When the reaction Rh(CH2CHCHCH2)Cp(g) + 1/2 CH3OH(g) → Rh(s) + CpH(g) + CH2CHCHCH2(g) + 1/2 HCHO(g) is calculated with RPBE//rev-vdW-DF2 (remark: this method missed its lab check, putting depositions too far uphill), the ΔE_rxn (electronic) is 0.33 eV, the Gibbs free energy change at 200 °C for gaseous reactants and products each at 1 bar is -0.62 eV, the Gibbs free energy change at 300 °C for gaseous reactants and products each at 1 bar is -0.80 eV and the Gibbs free energy change at 400 °C for gaseous reactants and products each at 1 bar is -0.98 eV.
When the reaction MoCp(CO)2(NO)(g) + 1/9 NH3(g) → Mo(s) + 5/6 CpH(g) + 17/6 CO(g) + 5/9 N2(g) + 1/6 H2O(g) is calculated with rev-vdW-DF2 (remark: this method missed its lab check, putting depositions too far uphill), the ΔE_rxn (electronic) is 1.96 eV, the Gibbs free energy change at 200 °C for gaseous reactants and products each at 1 bar is -0.59 eV, the Gibbs free energy change at 300 °C for gaseous reactants and products each at 1 bar is -1.07 eV and the Gibbs free energy change at 400 °C for gaseous reactants and products each at 1 bar is -1.55 eV.
When the reaction Ni(EtCp)2(g) + 28 N2O(g) → Ni(s) + 14 CO2(g) + 9 H2(g) + 28 N2(g) is calculated with rev-vdW-DF2 (remark: this method missed its lab check, putting depositions too far uphill), the ΔE_rxn (electronic) is -63.01 eV, the Gibbs free energy change at 200 °C for gaseous reactants and products each at 1 bar is -80.35 eV, the Gibbs free energy change at 300 °C for gaseous reactants and products each at 1 bar is -83.37 eV and the Gibbs free energy change at 400 °C for gaseous reactants and products each at 1 bar is -86.47 eV.
We ran rev-vdW-DF2 on the reaction Ru(acac)3(g) + BH3(g) → Ru(s) + BH2OC(CH3)(CHC(CH3)(O))(g) + 1/5 CHCCHCO(g) + 2.433 CH3CHCH2(g) + 19/10 CO2(g) (acac: acetylacetonate) (remark: this method missed its lab check, putting depositions too far uphill) and found that its ΔE_rxn (electronic) is -1.13 eV, its Gibbs free energy change at 200 °C for gaseous reactants and products each at 1 bar is -4.06 eV, its Gibbs free energy change at 300 °C for gaseous reactants and products each at 1 bar is -4.64 eV and its Gibbs free energy change at 400 °C for gaseous reactants and products each at 1 bar is -5.21 eV.
We ran optB88-vdW//rev-vdW-DF2 on the reaction Ni(EtCp)2(g) + 1/2 Si2H6(g) → NiSi(s) + 2 cyclo[C(CHCH3)CHCHCHCH](g) + 5/2 H2(g) (remark: this method missed its lab check, putting depositions too far uphill) and found that its ΔE_rxn (electronic) is 0.28 eV, its Gibbs free energy change at 200 °C for gaseous reactants and products each at 1 bar is -1.91 eV, its Gibbs free energy change at 300 °C for gaseous reactants and products each at 1 bar is -2.29 eV and its Gibbs free energy change at 400 °C for gaseous reactants and products each at 1 bar is -2.68 eV.
We ran rev-vdW-DF2 on the reaction Co(acac)3(g) + 3/2 SiH3Cl(g) → CoSi(s) + 21/8 CH3CHCHC(CH3)O(g) + 1/2 SiHCl3(g) + 3/2 CO2(g) + 3/8 CO(g) + 2 H2(g) (acac: acetylacetonate) (remark: this method missed its lab check, putting depositions too far uphill) and found that its ΔE_rxn (electronic) is 0.75 eV, its Gibbs free energy change at 200 °C for gaseous reactants and products each at 1 bar is -2.91 eV, its Gibbs free energy change at 300 °C for gaseous reactants and products each at 1 bar is -3.61 eV and its Gibbs free energy change at 400 °C for gaseous reactants and products each at 1 bar is -4.31 eV.
We ran RPBE//rev-vdW-DF2 on the reaction Sc(N(CH3)2)3(g) + 1/2 Si2H6(g) → ScSi(s) + 3 CH3NCH2(g) + 3 H2(g) (remark: this method missed its lab check, putting depositions too far uphill) and found that its ΔE_rxn (electronic) is 2.36 eV, its Gibbs free energy change at 200 °C for gaseous reactants and products each at 1 bar is -0.92 eV, its Gibbs free energy change at 300 °C for gaseous reactants and products each at 1 bar is -1.50 eV and its Gibbs free energy change at 400 °C for gaseous reactants and products each at 1 bar is -2.07 eV.
We ran RPBE//rev-vdW-DF2 on the reaction 11/2 Al(N(CH3)2)3(g) + Ni(CH2CHCH2)Cp(g) → NiAl3(s) + 5/2 AlCp(g) + 12 CH3NCH2(g) + 9/2 HCN(g) + 16 H2(g) (remark: this method missed its lab check, putting depositions too far uphill) and found that its ΔE_rxn (electronic) is 24.56 eV, its Gibbs free energy change at 200 °C for gaseous reactants and products each at 1 bar is 0.56 eV, its Gibbs free energy change at 300 °C for gaseous reactants and products each at 1 bar is -3.50 eV and its Gibbs free energy change at 400 °C for gaseous reactants and products each at 1 bar is -7.58 eV.